Computed values

| compound | symmetry | method | result |
|---|---|---|---|
| Cu2NiAl | Pmmn | r2SCAN | formation enthalpy -0.28 eV atom⁻¹ |
| Se3S2 | Cc | r2SCAN+rVV10 | elastic stiffness constant C11 16.0 GPa; elastic stiffness constant C12 6.0 GPa; elastic stiffness constant C13 10.6 GPa; elastic stiffness constant C22 7.3 GPa; elastic stiffness constant C23 1.3 GPa; elastic stiffness constant C33 22.5 GPa |
| Li3Si9B36C | R3m | r2SCAN | mean Bader atomic volume of lithium 3.8 Å³; mean Bader atomic volume of silicon 13.4 Å³; mean Bader atomic volume of boron 9.3 Å³; mean Bader atomic volume of carbon 14.5 Å³ |
| Sr2Cr2O7 | C2/m | r2SCAN+U | Cr quadrupolar coupling constant CQ (absolute value) 13.8 MHz; highest Cr NQR frequency 7.79 MHz |